BaSiTeO6 [P-6c2]
functional: vdW-DF2
elastic stiffness c33: 128.7 GPa
elastic stiffness c44: 34.01 GPa
ν$_{VRH}$: 0.291
longitudinal wave velocity of the polycrystalline aggregate: 5.785 km/s
isotropic aggregate V$_S$: 3.142 km/s
Θ$_D$ (elastic): 424.2 K

HfMoC [P31m, #157]
functional: DFT (PBEsol)
elastic stiffness c33: 422.7 GPa
elastic stiffness c44: 128.3 GPa
ν$_{VRH}$: 0.274
longitudinal wave velocity of the polycrystalline aggregate: 6.009 km/s
isotropic aggregate V$_S$: 3.351 km/s
Θ$_D$ (elastic): 463.9 K

ordered Hf$_{0.5}$Zr$_{0.5}$TaSi [I4mm, #107]
functional: HSE06 hybrid DFT
elastic stiffness c33: 347.2 GPa
elastic stiffness c44: 99.88 GPa
ν$_{VRH}$: 0.303

magnesium metastannate [R32, #155]
functional: DFT (PBEsol)
elastic stiffness c33: 260.9 GPa
elastic stiffness c44: 79.98 GPa
ν$_{VRH}$: 0.283
longitudinal wave velocity of the polycrystalline aggregate: 6.885 km/s
isotropic aggregate V$_S$: 3.785 km/s
Θ$_D$ (elastic): 559.6 K

ordered Mg$_{0.5}$Cd$_{0.25}$Zn$_{0.25}$O [P$\bar{4}$m2, #115]
functional: DFT (PBEsol)
elastic stiffness c33: 139.1 GPa
elastic stiffness c44: 52.08 GPa
ν$_{VRH}$: 0.372
longitudinal wave velocity of the polycrystalline aggregate: 5.986 km/s
isotropic aggregate V$_S$: 2.698 km/s
Θ$_D$ (elastic): 386.8 K

ordered In$_{0.5}$Al$_{0.5}$Zr$_3$ [P4/mmm, #123]
functional: HSE06 hybrid DFT
elastic stiffness c33: 156.0 GPa
elastic stiffness c44: 76.51 GPa
ν$_{VRH}$: 0.253
longitudinal wave velocity of the polycrystalline aggregate: 5.229 km/s
isotropic aggregate V$_S$: 3.005 km/s
Θ$_D$ (elastic): 357.3 K

BaMgSF$_2$ [P4mm, #99]
functional: DFT (PBEsol)
elastic stiffness c33: 58.62 GPa
elastic stiffness c44: 23.00 GPa
ν$_{VRH}$: 0.292
longitudinal wave velocity of the polycrystalline aggregate: 4.798 km/s
isotropic aggregate V$_S$: 2.600 km/s
Θ$_D$ (elastic): 327.4 K

ScAl5N6 [P31m]
functional: DFT (PBEsol)
elastic stiffness c33: 274.6 GPa
elastic stiffness c44: 101.9 GPa
ν$_{VRH}$: 0.283
longitudinal wave velocity of the polycrystalline aggregate: 9.767 km/s
isotropic aggregate V$_S$: 5.370 km/s
Θ$_D$ (elastic): 801.5 K

Tl$_3$ClBr$_2$ [P$\bar{3}$m1, #164]
functional: PBEsol+SOC
elastic stiffness c33: 25.79 GPa
elastic stiffness c44: 14.79 GPa
ν$_{VRH}$: 0.350
longitudinal wave velocity of the polycrystalline aggregate: 2.194 km/s
isotropic aggregate V$_S$: 1.053 km/s
Θ$_D$ (elastic): 109.1 K

BaMgGa$_2$Al [I$\bar{4}$m2, #119]
functional: HSE06 hybrid DFT
elastic stiffness c33: 82.17 GPa
elastic stiffness c44: 51.01 GPa
ν$_{VRH}$: 0.186
longitudinal wave velocity of the polycrystalline aggregate: 4.677 km/s
isotropic aggregate V$_S$: 2.904 km/s
Θ$_D$ (elastic): 330.5 K

AgCuCdSiSe4 [I-4]
functional: DFT (PBEsol)
elastic stiffness c33: 75.80 GPa
elastic stiffness c44: 27.08 GPa
ν$_{VRH}$: 0.359
longitudinal wave velocity of the polycrystalline aggregate: 4.029 km/s
isotropic aggregate V$_S$: 1.891 km/s
Θ$_D$ (elastic): 221.7 K

Bi$_2$N [R$\bar{3}$m, #166]
functional: r2SCAN+D3(BJ)
elastic stiffness c33: 79.41 GPa
elastic stiffness c44: 9.78 GPa
ν$_{VRH}$: 0.366
longitudinal wave velocity of the polycrystalline aggregate: 2.865 km/s
isotropic aggregate V$_S$: 1.316 km/s
Θ$_D$ (elastic): 159.0 K

Ti2MoC2Si [P3m1]
functional: DFT (PBEsol)
elastic stiffness c33: 387.0 GPa
elastic stiffness c44: 172.1 GPa
ν$_{VRH}$: 0.248
longitudinal wave velocity of the polycrystalline aggregate: 8.298 km/s
isotropic aggregate V$_S$: 4.805 km/s
Θ$_D$ (elastic): 699.4 K

LuZr$_2$NbO$_8$ [I$\bar{4}$, #82]
functional: DFT (PBEsol)
elastic stiffness c33: 302.2 GPa
elastic stiffness c44: 28.77 GPa
ν$_{VRH}$: 0.397
longitudinal wave velocity of the polycrystalline aggregate: 5.634 km/s
isotropic aggregate V$_S$: 2.327 km/s
Θ$_D$ (elastic): 349.0 K

Ta2NbMo3 [R-3m]
functional: DFT (PBEsol)
elastic stiffness c33: 336.2 GPa
elastic stiffness c44: 65.31 GPa
Drude ħω_p (rms average over x, y and z): 4.239 eV
Drude plasma frequency for light polarized in the basal plane: 4.382 eV
ω$_p$ ∥ c: 3.938 eV
⟨ρλ⟩ (orientational average): 12.40 10⁻¹⁶ Ω m²

TaIrNi [P6$_3$/mmc, #194]
functional: HSE06 hybrid DFT
elastic stiffness c33: 585.4 GPa
elastic stiffness c44: 94.06 GPa
ν$_{VRH}$: 0.327
longitudinal wave velocity of the polycrystalline aggregate: 5.115 km/s
isotropic aggregate V$_S$: 2.591 km/s
Θ$_D$ (elastic): 360.1 K

NbZrCGe [P$\bar{6}$m2, #187]
functional: DFT (PBEsol)
elastic stiffness c33: 262.8 GPa
elastic stiffness c44: 141.5 GPa
ν$_{VRH}$: 0.327
longitudinal wave velocity of the polycrystalline aggregate: 6.107 km/s
isotropic aggregate V$_S$: 3.099 km/s
Θ$_D$ (elastic): 419.4 K

Fr$_2$CuBr$_5$ [P4/mmm, #123]
functional: DFT (PBEsol)
elastic stiffness c33: 25.93 GPa
elastic stiffness c44: 9.45 GPa
ν$_{VRH}$: 0.250
longitudinal wave velocity of the polycrystalline aggregate: 2.001 km/s
isotropic aggregate V$_S$: 1.155 km/s
Θ$_D$ (elastic): 115.6 K

TaMoInC [P-6m2]
functional: HSE06 hybrid DFT
elastic stiffness c33: 294.1 GPa
elastic stiffness c44: 107.3 GPa
ν$_{VRH}$: 0.271
longitudinal wave velocity of the polycrystalline aggregate: 5.283 km/s
isotropic aggregate V$_S$: 2.962 km/s
Θ$_D$ (elastic): 397.7 K

Ti$_2$PdSi$_2$ [P4/mbm, #127]
functional: DFT (PBEsol)
elastic stiffness c33: 229.9 GPa
elastic stiffness c44: 129.4 GPa
ν$_{VRH}$: 0.246
longitudinal wave velocity of the polycrystalline aggregate: 7.206 km/s
isotropic aggregate V$_S$: 4.181 km/s
Θ$_D$ (elastic): 566.8 K

Au$_2$Cu$_3$ [R$\bar{3}$m, #166]
functional: DFT (PBEsol)
elastic stiffness c33: 265.4 GPa
elastic stiffness c44: 33.84 GPa
Drude ħω_p (rms average over x, y and z): 6.597 eV
Drude plasma frequency for light polarized in the basal plane: 6.596 eV
ω$_p$ ∥ c: 6.598 eV
⟨ρλ⟩ (orientational average): 10.38 10⁻¹⁶ Ω m²

Ti$_5$Ir$_3$ [P4/mmm, #123]
functional: DFT (PBEsol)
elastic stiffness c33: 261.6 GPa
elastic stiffness c44: 116.6 GPa
ν$_{VRH}$: 0.356

Y4Ru3Pd [P4/mmm]
functional: DFT (PBEsol)
elastic stiffness c33: 199.2 GPa
elastic stiffness c44: 40.96 GPa
ν$_{VRH}$: 0.325
longitudinal wave velocity of the polycrystalline aggregate: 4.717 km/s
isotropic aggregate V$_S$: 2.404 km/s
Θ$_D$ (elastic): 299.1 K

InSnTe$_3$ [P$\bar{3}$1m, #162]
functional: HSE06+D3(BJ)
elastic stiffness c33: 40.95 GPa
elastic stiffness c44: 7.47 GPa
ν$_{VRH}$: 0.310